Calculated properties

gaseous OsI, name: osmium monoiodide / G0W0@ωB97X-D3(BJ)//ωB97X-D3(BJ) (remark: not checked against measurements) / binding energy of occupied level 7 (counted from the highest, with levels of like energy grouped) 10.2 eV / binding energy of occupied level 8 (counted from the highest, with levels of like energy grouped) 10.4 eV / binding energy of occupied level 9 (counted from the highest, with levels of like energy grouped) 10.9 eV / binding energy of occupied level 10 (counted from the highest, with levels of like energy grouped) 11.1 eV / binding energy of occupied level 11 (counted from the highest, with levels of like energy grouped) 11.3 eV / binding energy of occupied level 12 (counted from the highest, with levels of like energy grouped) 11.7 eV
gaseous Hf(CF3)(NMe2)3, name: tris(dimethylamido)(trifluoromethyl)hafnium / G0W0@ωB97X-D3(BJ)//ωB97X-D3(BJ) (remark: not checked against measurements) / binding energy of occupied level 7 (counted from the highest, with levels of like energy grouped) 13.8 eV / binding energy of occupied level 8 (counted from the highest, with levels of like energy grouped) 14.1 eV / binding energy of occupied level 9 (counted from the highest, with levels of like energy grouped) 14.2 eV / binding energy of occupied level 10 (counted from the highest, with levels of like energy grouped) 15.3 eV / binding energy of occupied level 11 (counted from the highest, with levels of like energy grouped) 15.4 eV / binding energy of occupied level 12 (counted from the highest, with levels of like energy grouped) 15.6 eV
gaseous RhBr(CO)3, name: bromotricarbonylrhodium / G0W0@ωB97X-D3(BJ)//ωB97X-D3(BJ) (remark: not checked against measurements) / binding energy of occupied level 7 (counted from the highest, with levels of like energy grouped) 11.7 eV / binding energy of occupied level 8 (counted from the highest, with levels of like energy grouped) 15.4 eV / binding energy of occupied level 9 (counted from the highest, with levels of like energy grouped) 16.7 eV / binding energy of occupied level 10 (counted from the highest, with levels of like energy grouped) 17.2 eV / binding energy of occupied level 11 (counted from the highest, with levels of like energy grouped) 17.7 eV / binding energy of occupied level 12 (counted from the highest, with levels of like energy grouped) 19.9 eV
gaseous As(vinyl)2, name: divinylarsenic / G0W0@ωB97X-D3(BJ)//ωB97X-D3(BJ) (remark: not checked against measurements) / binding energy of occupied level 7 (counted from the highest, with levels of like energy grouped) 11.4 eV / binding energy of occupied level 8 (counted from the highest, with levels of like energy grouped) 11.5 eV / binding energy of occupied level 9 (counted from the highest, with levels of like energy grouped) 13.9 eV / binding energy of occupied level 10 (counted from the highest, with levels of like energy grouped) 14.2 eV / binding energy of occupied level 11 (counted from the highest, with levels of like energy grouped) 15.5 eV / binding energy of occupied level 12 (counted from the highest, with levels of like energy grouped) 16.0 eV
gaseous n-C4F9, name: nonafluorobutyl radical / G0W0@ωB97X-D3(BJ)//ωB97X-D3(BJ) (remark: not checked against measurements) / binding energy of occupied level 7 (counted from the highest, with levels of like energy grouped) 17.0 eV / binding energy of occupied level 8 (counted from the highest, with levels of like energy grouped) 17.4 eV / binding energy of occupied level 9 (counted from the highest, with levels of like energy grouped) 17.8 eV / binding energy of occupied level 10 (counted from the highest, with levels of like energy grouped) 18.0 eV / binding energy of occupied level 11 (counted from the highest, with levels of like energy grouped) 18.5 eV / binding energy of occupied level 12 (counted from the highest, with levels of like energy grouped) 19.4 eV
gaseous C6H5Cl, name: chlorobenzene / G0W0@ωB97X-D3(BJ)//ωB97X-D3(BJ) / binding energy of occupied level 7 (counted from the highest, with levels of like energy grouped) 14.9 eV / binding energy of occupied level 8 (counted from the highest, with levels of like energy grouped) 15.8 eV / binding energy of occupied level 9 (counted from the highest, with levels of like energy grouped) 16.1 eV / binding energy of occupied level 10 (counted from the highest, with levels of like energy grouped) 17.6 eV / binding energy of occupied level 11 (counted from the highest, with levels of like energy grouped) 19.7 eV
gaseous BH3(thf), name: trihydrido(tetrahydrofuran)boron / G0W0@ωB97X-D3(BJ)//ωB97X-D3(BJ) / binding energy of occupied level 7 (counted from the highest, with levels of like energy grouped) 15.1 eV / binding energy of occupied level 8 (counted from the highest, with levels of like energy grouped) 15.7 eV / binding energy of occupied level 9 (counted from the highest, with levels of like energy grouped) 16.6 eV / binding energy of occupied level 10 (counted from the highest, with levels of like energy grouped) 18.0 eV / binding energy of occupied level 11 (counted from the highest, with levels of like energy grouped) 19.0 eV
gaseous YH(OEt)2, name: diethoxohydridoyttrium / G0W0@ωB97X-D3(BJ)//ωB97X-D3(BJ) (remark: not checked against measurements) / binding energy of occupied level 7 (counted from the highest, with levels of like energy grouped) 15.2 eV / binding energy of occupied level 8 (counted from the highest, with levels of like energy grouped) 15.6 eV / binding energy of occupied level 9 (counted from the highest, with levels of like energy grouped) 15.9 eV / binding energy of occupied level 10 (counted from the highest, with levels of like energy grouped) 20.0 eV / binding energy of occupied level 11 (counted from the highest, with levels of like energy grouped) 23.7 eV / binding energy of occupied level 12 (counted from the highest, with levels of like energy grouped) 29.2 eV